{"compound": "Zr₂GaP", "space_group": "Cmcm", "method": "HSE", "theoretical band gap Eg [eV]": 0.00}